crystal, space group, system, functional, result
ordered Ba0.5Sr0.5Ag2, "Immm, #71", -, PET-OMat-S (machine-learned potential), lowest optical phonon at the zone centre (negative if imaginary) 17.77 cm⁻¹
Ag1 Mg1 Sn2 Sr1, "I-4m2, #119", -3% uniaxial strain along [001], SevenNet-l3i5 (machine-learned potential), volume 27.1 Å³/atom